compound; space group; case; theory; remark; result
orthorhombic Al1 Ga2 Ru3 (100); Cmmm; 6.3 Å thick film; GGA-PBEsol; -; surface energy γ 2.17 J/m^2
monoclinic Ge4 Ni3 Pt1; Pm; Cu on the Ni site (Cu_Ni) (site 2 of 3), 16.7% Cu-doped; GGA-PBEsol; -; density of states N(E) averaged over approximately EF ± 0.4 eV 0.333 states/eV per atom
rhombohedral Ir1 Ni1 Sr2; R3m; neutral Sr interstitial (Sr_i), 28-atom host supercell, chemical potentials taken from the elemental phases; GGA-PBEsol; -; formation energy E_f 1.76 eV
SrAg9Zn3; C2/m; neutral Zn vacancy (10-fold site), 26-atom cell, from the pure elements; GGA-PBEsol; doubtful: it relaxed to a cell whose proportions differ from the given one's by over 8%; formation energy E_f 1.07 eV
monoclinic Au1 Mg3 Zn8; Cm; neutral vacancy on the Mg sublattice (V_Mg) (next to 3 Au, 1 Mg and 12 Zn), 36-atom host supercell, chemical potentials taken from the elemental phases; r²SCAN; -; formation energy E_f 1.15 eV
Hf2ZrTi5N8; R3m; -; r2SCAN-L; -; density of states N(E) averaged over approximately EF ± 0.4 eV 0.403 states/eV per atom
orthorhombic Al2 S4 Sr1; Cccm; Sn on the Al site (Sn_Al), 1/12 substitution; AM05; -; "total magnetic moment per cell 1 μB; maximum atom-resolved spin moment 0.245 μB"
rhombohedral Ni2 Pd1 Sc4 Zn1 (10-10); R-3m; 5.2 Å thick film; r²SCAN; -; electron work function 3.38 eV
CsMnBr3; P63/mmc; neutral Br vacancy, 30-atom cell; GGA-PBEsol; not the ground state; "calculated max. energy gap near EF 0.785 eV; calculated energy gap between occupied and unoccupied states 0.044 eV"
tetragonal Cl6 K2 Li1 Sc1 (100); I4/m; 3.4 Å thick film; HSE; -; ionization potential 7.37 eV
Mg4MnPd5; P4/mmm; (110) surface, 4.3 Å film; SevenNet-l3i5 (machine-learned potential); not the ground state; surface energy γ 1.03 J/m^2
trigonal As2 Rh1 Sc6; P31m; -; HISS; -; density of states N(E) averaged over approximately EF ± 0.4 eV 0.701 states/eV per atom
tetragonal Ba1 Co1 Si1 (100); P4/nmm; 9.7 Å thick film; r2SCAN+rVV10; doubtful: it includes the strain energy of another functional's geometry; surface energy γ 1.08 J/m^2
orthorhombic Cu3 Ni1 Ru3; Fmm2; -; N12; -; density of states N(E) averaged over approximately EF ± 0.4 eV 0.993 states/eV per atom
Ca1 O2; -; (001)-oriented film, roughly 14 Å in thickness, outermost Ca sites occupied by Ba; HSE; -; electron affinity χ 0.55 eV
tetragonal Cl1 K1 Mo1 O5 P1 (100); P4/nmm; 12.9 Å thick film; HSE; -; electron affinity χ 3.91 eV
tetragonal Br1 Nd1 O1 (100); P4/nmm; 4.0 Å thick film; MVS; -; maximum atom-resolved spin moment 2.911 μB
monoclinic As1 S2 Sb2; C2/m; Cd on the As site (Cd_As), 1/6 substitution; r2SCAN+D3(BJ); -; "lattice constant a 11.06 Å; lattice parameter b 3.940 Å; cell length c 12.31 Å; ⟨dNN⟩ (dopant site, 3-fold coordination) 2.825 Å; atomic volume change ΔΩ/Ω0 0.290 %"
Cd1 Na1 O2 Rb1; -; (001)-oriented film, ~7 Å thick, indexed on the ordered crystal's axes, outermost Rb replaced by K; HSE; -; ionization potential 4.65 eV
cubic Hf1 Ta4 Zr1; F-43m; neutral Hf on the Ta site (Hf_Ta), 24-atom host supercell, chemical potentials taken from the elemental phases; r²SCAN; -; formation energy E_f 0.60 eV
tetragonal Ac1 As1 O1 Zn1 (100); P4/nmm; 8.3 Å thick film; HSE; -; electron affinity χ 2.22 eV
NaTeAsO5; P-1; -; HSE; -; V/N 15.0 Å³ per atom
tetragonal Pt2 Rh1 Zn1 (100); I4/mmm; 3.8 Å thick film; PBEsol+DMFT; -; "max. long-lived d moment (PM state) 0.249 μB; largest instantaneous d-electron local moment 1.258 μB; quasiparticle mass enhancement 1.162"
RhNi5Cu6; P2/m; (001) surface, 18.4 Å film; r²SCAN; doubtful; surface energy γ 1.85 J/m^2